Simulation summary

- rock-salt CsBr: PET-MAD-S 1.6 (machine-learned potential) GH 5.46 GPa, Hill-averaged Young's modulus 13.96 GPa, E − E(CsCl-type) 8.38 meV/atom, ν (Hill average) 0.279, longitudinal sound velocity vl (polycrystalline) 2.218 km/s, transverse wave speed cT in a polycrystalline solid 1.229 km/s [experiment: CsBr (CsCl type, Pm-3m): longitudinal speed of sound 2.491 km/s (single crystal, 286 K, Hill average of single-crystal constants, ultrasonic pulse), transverse speed of sound 1.408 km/s (single crystal, 298 K, Hill average of single-crystal constants, ultrasonic pulse); CsBr (Pm-3m): Young's modulus 22 GPa; CsBr (cubic, Pm-3m): shear modulus 8.8 GPa (polycrystal, 293 K), Poisson's ratio 0.26 (293 K, polycrystalline average calculated from single-crystal elastic data)]